Computed values

Formula & Space group & Functional & Result \\
\hline
Ba2AlO3F & P4/nmm, no. 129 & r2SCAN & effective mass of electrons in the (001) plane 0.48 m₀; electron effective mass along c 1.2 m₀ \\
Pr3SiN3Se2 & R-3, no. 148 & r2SCAN & effective mass of electrons in the (001) plane 2.2 m₀; electron effective mass along c 4.0 m₀ \\
Er2OS2 & P2_1/c, no. 14 & r2SCAN & electron effective mass along the b axis 1.3 m₀; conduction-band effective mass at 19° from the c axis 2.7 m₀; electron effective mass m* along a direction tilted 19° from the reciprocal axis a* 9.0 m₀ \\
C5H8Cl3MnNO & P21/c & r2SCAN+rVV10 & electron effective mass along the b axis 5.9 m₀ \\
Li2CoGeS4 & Pc, no. 7 & r2SCAN & electron effective mass along the b axis 1.3 m₀; conduction-band effective mass at 2° from the c axis 4.2 m₀; electron effective mass m* along a direction tilted 2° from the reciprocal axis a* 25 m₀ \\
Li5GaS4 & P2_1/m, no. 11 & r2SCAN & electron effective mass along the b axis 0.33 m₀; electron effective mass along c 0.58 m₀; electron effective mass along [100] 1.4 m₀ \\
Cs2Ag2CaBr6 & C2/m, no. 12 & r2SCAN+rVV10 & electron effective mass along the b axis 0.36 m₀; electron effective mass along [100] 0.37 m₀; me* (⊥ ab) 0.52 m₀ \\
Al17O21N3 & P1, no. 1 & r2SCAN & conduction-band effective mass at 21° from the c axis 0.39 m₀; conduction-band effective mass 35° off the ac-plane normal 0.40 m₀; electron effective mass m* along a direction tilted 29° from the reciprocal axis a* 0.41 m₀ \\
Ra3P6O6N8 & P-3 & r2SCAN & effective mass of electrons in the (001) plane 0.53 m₀; electron effective mass along c 0.42 m₀ \\
RbPbPrBr6 & P-31c, no. 163 & r2SCAN+rVV10 & effective mass of electrons in the (001) plane 12 m₀; electron effective mass along c 37 m₀ \\
C12H12Cl3N2Sb & P-1, no. 2 & r2SCAN+rVV10 & electron effective mass me* at 16° to [110] 1.4 m₀; electron effective mass me* at 18° to [1−10] 2.4 m₀; effective mass of electrons at an angle of 8° to the normal of the ab plane 4.8 m₀ \\
K4MgF6 & R-3c, no. 167 & r2SCAN & effective mass of electrons in the (001) plane 0.60 m₀; electron effective mass along c 0.61 m₀ \\